{"compound": "LaRhAu2", "space_group": "I4/mmm, tetragonal", "method": "DFT (r2SCAN)", "interband ε2 (3 eV)": 14, "interband ε2 (5 eV)": 10}
{"compound": "Rh2Ga9", "space_group": "Pc, monoclinic", "method": "DFT (r2SCAN)", "interband ε2 (0.5 eV)": 59, "interband ε2 (0.75 eV)": 44, "interband ε2 (1 eV)": 39, "interband ε2 (1.25 eV)": 40, "interband ε2 (1.5 eV)": 40, "interband ε2 (2 eV)": 36}
{"compound": "Pr2Bi", "space_group": "I4/mmm, tetragonal", "method": "r2SCAN+rVV10", "resistivity times mean free path along worst axis [×10⁻¹⁶ Ω m²]": 44.8, "spin polarisation of current [%]": 34}
{"compound": "Ba2In2O5", "space_group": "P4/mmm, tetragonal", "method": "DFT (r2SCAN)", "energy of formation [eV/atom]": -2.27}
{"compound": "Ti7P4", "space_group": "C2/m, monoclinic", "method": "DFT (r2SCAN)", "plasma frequency [eV]": 1.93, "rms Fermi velocity [×10⁵ m/s]": 1.81, "resistivity times mean free path [×10⁻¹⁶ Ω m²]": 26.5, "lowest plasma frequency [eV]": 1.43, "highest plasma frequency [eV]": 2.47, "resistivity times mean free path along best axis [×10⁻¹⁶ Ω m²]": 17.1}
{"compound": "Nb2S3", "space_group": "P21/m", "method": "DFT (r2SCAN)", "plasma frequency [eV]": 2.08, "rms Fermi velocity [×10⁵ m/s]": 2.71, "resistivity times mean free path [×10⁻¹⁶ Ω m²]": 36.0, "lowest plasma frequency [eV]": 0.64, "highest plasma frequency [eV]": 2.86, "resistivity times mean free path along best axis [×10⁻¹⁶ Ω m²]": 21.3}
{"compound": "Pd14InGa", "space_group": "P4/mmm", "method": "DFT (r2SCAN)", "states at the Fermi level per eV per atom of its element (Pd 4d)": 1.07, "states at the Fermi level per eV per atom of its element (In 5s)": 0.055, "states at the Fermi level per eV per atom of its element (In 5p)": 0.18, "states at the Fermi level per eV per atom of its element (Ga 4s)": 0.063, "states at the Fermi level per eV per atom of its element (Ga 4p)": 0.20}
{"compound": "BaZnSi", "space_group": "Pmmm, orthorhombic", "method": "DFT (r2SCAN)", "absorption of a small sphere in water (400 to 700 nm) [μm²/μm³]": 14, "absorption of a small sphere in water (700 to 1350 nm) [μm²/μm³]": 7.4}
{"compound": "Sr2Cu3P4", "space_group": "Ibam, orthorhombic", "method": "DFT (r2SCAN)", "states at the Fermi level per eV per atom of its element (Sr 4d)": 0.092, "states at the Fermi level per eV per atom of its element (Cu 3d)": 0.14, "states at the Fermi level per eV per atom of its element (P 3p)": 0.33}
{"compound": "Rb2GeB4O9", "space_group": "P21, monoclinic", "method": "DFT (r2SCAN)", "hole mass (along a) [m_e]": 20, "hole mass (along b) [m_e]": 43}
{"compound": "KNa2CeCl8", "space_group": "P2/m, monoclinic", "method": "r2SCAN+rVV10", "mean electron mass [m_e]": 0.54}
{"compound": "NbRhTe5", "space_group": "Cmcm", "method": "r2SCAN+rVV10", "mean Bader basin volume (Rh) [Å³]": 17.6, "mean Bader basin volume (Nb) [Å³]": 14.6, "mean Bader basin volume (Te) [Å³]": 31.5}
{"compound": "RuMo2S4", "space_group": "P-1", "method": "DFT (r2SCAN)", "elastic constant (C24) [GPa]": 3.3, "elastic constant (C25) [GPa]": 2.4, "elastic constant (C26) [GPa]": -10.2, "elastic constant (C34) [GPa]": -14.9, "elastic constant (C35) [GPa]": 6.4, "elastic constant (C36) [GPa]": 1.4}
{"compound": "Sr2CoScO5", "space_group": "P21, monoclinic", "method": "r2SCAN+U shifted to the HSE06 gap", "onset of direct absorption at 1 per μm [eV]": 3.44, "computed onset above band gap [eV]": 0.01, "onset of direct absorption at 10 per μm [eV]": 3.64, "direct absorption at 589 nm [per μm]": 0.00, "efficiency of an ideal solar cell 0.5 μm thick by direct absorption [%]": 1.5}
{"compound": "Y2Ni12Si7", "space_group": "P-6, hexagonal", "method": "DFT (r2SCAN)", "elastic constant (C11) [GPa]": 256, "elastic constant (C12) [GPa]": 138, "elastic constant (C13) [GPa]": 141, "elastic constant (C33) [GPa]": 251, "elastic constant (C44) [GPa]": 90.1}
{"compound": "Ba3Si2N4", "space_group": "Imma, orthorhombic", "method": "DFT (r2SCAN)", "volume [Å³/atom]": 19.4}